{"compound": "KAs4O6(N3)", "space_group": "P6/mmm, no. 191", "method": "r²SCAN", "potassium 3p occupation number per atom": 6.0, "VBM-referenced center of mass of the occupied K 3p partial DOS [eV]": -12.24, "arsenic 4s occupation number per atom": 1.4, "VBM-referenced center of mass of the occupied As 4s partial DOS [eV]": -7.77, "arsenic 4p occupation number per atom": 1.7, "VBM-referenced center of mass of the occupied As 4p partial DOS [eV]": -4.66}
{"compound": "Rb3Cd2MnF9", "space_group": "P-3m1, no. 164", "method": "r2SCAN+U", "rubidium 4p occupation number per atom": 6.0, "VBM-referenced center of mass of the occupied Rb 4p partial DOS [eV]": -9.93, "cadmium 4d occupation number per atom": 9.9, "VBM-referenced center of mass of the occupied Cd 4d partial DOS [eV]": -7.12, "manganese 3d occupation number per atom": 5.1, "VBM-referenced center of mass of the occupied Mn 3d partial DOS [eV]": -1.81}
{"compound": "SrPdCu2Ga", "space_group": "Imm2, no. 44", "method": "r²SCAN", "gallium 4p occupation number per atom": 2.7, "occupied Ga 4p band center relative to the Fermi level [eV]": -2.60}
{"compound": "Sc6SiP2S3", "space_group": "C2/m, no. 12", "method": "r²SCAN", "sulfur 3p occupation number per atom": 4.8, "occupied S 3p band center relative to the Fermi level [eV]": -5.08}
{"compound": "Y2CoRh", "space_group": "P4/mmm, no. 123", "method": "r²SCAN", "yttrium 4d occupation number per atom": 2.1, "occupied Y 4d band center relative to the Fermi level [eV]": -2.00, "cobalt 3d occupation number per atom": 7.8, "occupied Co 3d band center relative to the Fermi level [eV]": -1.71, "rhodium 4d occupation number per atom": 8.4, "occupied Rh 4d band center relative to the Fermi level [eV]": -2.29}
{"compound": "C15H14Br2N2O3", "space_group": "P-1", "method": "r2SCAN+rVV10", "nitrogen 2p occupation number per atom": 3.3, "VBM-referenced center of mass of the occupied N 2p partial DOS [eV]": -5.49, "bromine 4p occupation number per atom": 5.0, "VBM-referenced center of mass of the occupied Br 4p partial DOS [eV]": -2.65}
{"compound": "iron dititanate", "space_group": "C2/c, no. 15", "method": "r2SCAN+U", "iron 3d occupation number per atom": 6.1, "VBM-referenced center of mass of the occupied Fe 3d partial DOS [eV]": -3.55, "titanium 3d occupation number per atom": 1.9, "VBM-referenced center of mass of the occupied Ti 3d partial DOS [eV]": -4.99, "oxygen 2p occupation number per atom": 5.0, "VBM-referenced center of mass of the occupied O 2p partial DOS [eV]": -4.30}
{"compound": "K3UPu2S6", "space_group": "C2/m, no. 12", "method": "r2SCAN+rVV10", "potassium 3p occupation number per atom": 6.0, "VBM-referenced center of mass of the occupied K 3p partial DOS [eV]": -14.81, "uranium 6d occupation number per atom": 2.1, "uranium 5f occupation number per atom": 3.0, "VBM-referenced center of mass of the occupied U 5f partial DOS [eV]": -0.60, "plutonium 6d occupation number per atom": 2.0}
{"compound": "MnCr2F8", "space_group": "I-42m", "method": "r2SCAN+U", "manganese 3d occupation number per atom": 5.1, "VBM-referenced center of mass of the occupied Mn 3d partial DOS [eV]": -1.40, "chromium 3d occupation number per atom": 3.8, "VBM-referenced center of mass of the occupied Cr 3d partial DOS [eV]": -2.34, "fluorine 2p occupation number per atom": 5.6, "VBM-referenced center of mass of the occupied F 2p partial DOS [eV]": -3.95}
{"compound": "CaMn2Si2", "space_group": "I4/mmm, no. 139", "method": "r²SCAN", "manganese 3d occupation number per atom": 5.7, "occupied Mn 3d band center relative to the Fermi level [eV]": -3.09, "silicon 3p occupation number per atom": 3.6, "occupied Si 3p band center relative to the Fermi level [eV]": -3.06}
{"compound": "Ti3MnCu2Al3", "space_group": "P-62m, no. 189", "method": "r²SCAN", "titanium 3d occupation number per atom": 3.0, "occupied Ti 3d band center relative to the Fermi level [eV]": -1.67, "manganese 3d occupation number per atom": 6.0, "occupied Mn 3d band center relative to the Fermi level [eV]": -1.65, "copper 3d occupation number per atom": 9.7, "occupied Cu 3d band center relative to the Fermi level [eV]": -3.45}
{"compound": "PdSn4P2", "space_group": "P2/m, no. 10", "method": "r2SCAN+rVV10", "palladium 4d occupation number per atom": 9.3, "occupied Pd 4d band center relative to the Fermi level [eV]": -4.19, "tin 5s occupation number per atom": 1.5, "occupied Sn 5s band center relative to the Fermi level [eV]": -7.53, "tin 5p occupation number per atom": 2.3, "occupied Sn 5p band center relative to the Fermi level [eV]": -3.92}